Computed values

| Compound | Symmetry | Method | Result |
|---|---|---|---|
| Zr2RhPt7 | Cmmm | r²SCAN | crystal density 17.20 g/cc; formation energy with respect to competing phases 33 meV/atom; atomization energy per atom 6.51 eV atom⁻¹; DOS at the Fermi level 0.80 per eV per atom |
| Ca2CdO3 | Immm | r²SCAN+rVV10 | crystal density 4.99 g/cc; formation energy with respect to competing phases -1 meV/atom; atomization energy per atom 5.02 eV atom⁻¹ |
| Hg2CdZnS4 | P-4 | r²SCAN | crystal density 6.10 g/cc; formation energy with respect to competing phases 25 meV/atom; atomization energy per atom 2.45 eV atom⁻¹ |
| chalcopyrite zinc tin nitride | - | r²SCAN+rVV10 | crystal density 6.57 g/cc; formation energy with respect to competing phases 7 meV/atom; atomization energy per atom 3.80 eV atom⁻¹ |
| CsBaCa2SiAs | P4/nmm | r²SCAN | crystal density 3.54 g/cc; formation energy with respect to competing phases 30 meV/atom; atomization energy per atom 3.20 eV atom⁻¹ |
| CuAl4Ge4P7 | F-43m | r²SCAN+rVV10 | crystal density 3.44 g/cc; atomization energy per atom 4.09 eV atom⁻¹ |
| CsZr3InBi4 | P6/mmm | r²SCAN+rVV10 | crystal density 7.45 g/cc; formation energy with respect to competing phases 185 meV/atom; atomization energy per atom 3.82 eV atom⁻¹; DOS at the Fermi level 0.62 per eV per atom |
| Cs2Sr2Te3 | R-3m | vdW-DF-cx | crystal density 4.56 g/cc; formation energy with respect to competing phases 131 meV/atom |
| CsLaTe2 | R-3m | r²SCAN+rVV10 | crystal density 5.10 g/cc; formation energy with respect to competing phases -110 meV/atom; atomization energy per atom 4.26 eV atom⁻¹ |
| In2Zr8N9 | P-6m2 | r²SCAN | crystal density 6.89 g/cc; formation energy with respect to competing phases 126 meV/atom; atomization energy per atom 6.49 eV atom⁻¹; DOS at the Fermi level 0.17 per eV per atom |
| Dy7O9F3 | R3 | r²SCAN | crystal density 8.27 g/cc; formation energy with respect to competing phases 42 meV/atom |
| Y2HgSe4 | Fd-3m | r²SCAN+rVV10 | crystal density 5.75 g/cc; formation energy with respect to competing phases 24 meV/atom; atomization energy per atom 4.51 eV atom⁻¹ |
| FrLi3Al8Sb4Te8 | I-4m2 | r²SCAN+D4 | crystal density 4.43 g/cc; formation energy with respect to competing phases 27 meV/atom |
| Na3FeCrV3O12 | Ia-3 | r²SCAN | crystal density 3.73 g/cc; formation energy with respect to competing phases 1 meV/atom; atomization energy per atom 5.39 eV atom⁻¹ |
| Sc6Co2Ga | Immm | r²SCAN | crystal density 4.34 g/cc; formation energy with respect to competing phases 28 meV/atom; atomization energy per atom 4.35 eV atom⁻¹; DOS at the Fermi level 0.74 per eV per atom |
| Lu4Hf2Ta4SiC8 | P2/m | r²SCAN | crystal density 11.79 g/cc; formation energy with respect to competing phases 79 meV/atom |